a-HfO2 on monolayer WS2, O vacancy (charge 0; 4.2 Å into the amorphous HfO2 from the interface; nearest its centre are Hf at 2.0 Å, O at 2.1 Å and Hf at 2.1 Å) in a stack
functional: PBEsol on HSE06+D3(BJ) geometries
remark: atoms' shifts narrowly missed their lab check; one small model of the interface
Hf 4f ΔBE due to the defect (initial state, single atom, r = 2.0 Å from the defect centre): 0.15 eV
O 1s ΔBE due to the defect (initial state, single atom, r = 2.1 Å from the defect centre): 0.42 eV
Hf 4f ΔBE due to the defect (initial state, single atom, r = 2.1 Å from the defect centre): -0.18 eV
Hf 4f ΔBE due to the defect (initial state, single atom, r = 2.3 Å from the defect centre): 0.05 eV
O 1s ΔBE due to the defect (initial state, single atom, r = 2.4 Å from the defect centre): 0.25 eV
O 1s ΔBE due to the defect (initial state, single atom, r = 2.9 Å from the defect centre): 0.08 eV